Simulation summary

[r²SCAN+D3(BJ)-ATM] ZnO, uniaxially strained by -1.6% along [11̄00]: energy relative to the unstrained cell = 1.082 meV/atom, uniaxial stress, positive in tension = -1.816 GPa
[PET-MAD-S 1.6+D3(BJ) (machine-learned potential)] ordered Hf₀.₇₅Zr₀.₂₅Se₂ (P2/m, No. 10), (100) biaxial strain, ε = +1.5%: energy relative to the unstrained cell = 4.707 meV/atom, mean in-plane stress, positive in tension = 1.910 GPa
[rSCAN] HfO2 (P42/nmc), +2% biaxial strain in the (001) plane: energy relative to the unstrained cell = 16.14 meV/atom, mean in-plane stress, positive in tension = 11.94 GPa
[GGA-PBE] GaAl₂N₃ (Immm, No. 71), (001) biaxial strain, ε = -1%: energy relative to the unstrained cell = 3.474 meV/atom, mean in-plane stress, positive in tension = -6.184 GPa
[GGA-PBE] TaNbP4 (Cm), -0.75% uniaxial strain along [100]: energy relative to the unstrained cell = 0.987 meV/atom, uniaxial stress, positive in tension = -2.557 GPa
[MACE-MPA-0 (machine-learned potential)] ordered Mg₀.₂Zn₀.₈O (R3m, No. 160), (0001) biaxial strain, ε = -1.5%: energy relative to the unstrained cell = 4.232 meV/atom, mean in-plane stress, positive in tension = -3.697 GPa
[GGA-PBEsol] CrN (I4/mmm), -4.5% biaxial strain in the (001) plane, other dimensions held (remark: doubtful): energy relative to the unstrained cell = 91.13 meV/atom
[PET-OMAD-S+D3(BJ) (machine-learned potential)] Hg3S2Se (C2), -1% biaxial strain in the (001) plane: energy relative to the unstrained cell = 0.701 meV/atom, mean in-plane stress, positive in tension = -0.509 GPa
[LDA] Ta₂Nb₂AsBi₃ (C2, No. 5), (001) biaxial strain, ε = -1% (remark: doubtful): energy relative to the unstrained cell = 4.535 meV/atom
[PET-OMat-S+D3(BJ) (machine-learned potential)] Na₃AlP₂ (C2/c, No. 15), (001) biaxial strain, ε = -3%: energy relative to the unstrained cell = 6.549 meV/atom, mean in-plane stress, positive in tension = -1.761 GPa
[PET-OMAD-S (machine-learned potential)] hexagonal YSi₂, (0001) biaxial strain, ε = +2%: energy relative to the unstrained cell = 8.323 meV/atom, mean in-plane stress, positive in tension = 3.535 GPa
[PET-MAD-S 1.6 (machine-learned potential)] SnGeO4 (P2/c), -2% biaxial strain in the (001) plane: energy relative to the unstrained cell = 10.40 meV/atom, mean in-plane stress, positive in tension = -8.303 GPa
[PET-OMat-S (machine-learned potential)] L10 FePt (P4/mmm, No. 123), (001) biaxial strain, ε = +1.5%: energy relative to the unstrained cell = 6.662 meV/atom, mean in-plane stress, positive in tension = 5.148 GPa
[PET-MAD-S 1.6 (machine-learned potential)] ordered Sc₀.₈Al₀.₂N (Immm, No. 71), +2.4% equibiaxial strain in (010), other strain components zero: energy relative to the unstrained cell = 18.78 meV/atom, mean in-plane stress, positive in tension = 10.85 GPa
[SevenNet-0 (machine-learned potential)] TiBr2, sheet, +2.4% uniaxial strain along a shortest lattice vector, other dimensions held: energy relative to the unstrained cell = 2.704 meV/atom, uniaxial stress, positive in tension = 0.938 N/m
[r²SCAN] Ru₃Ir₅ (Amm2, No. 38), (001) biaxial strain, ε = -1.2%: energy relative to the unstrained cell = 9.418 meV/atom, mean in-plane stress, positive in tension = -9.163 GPa